Crystal & Symmetry & Functional & E$_{f}$ [eV atom⁻¹] \\
\hline
Pb$_{2}$TiNbO$_{6}$ & P4/mmm, No. 123 & PBE & -2.18 \\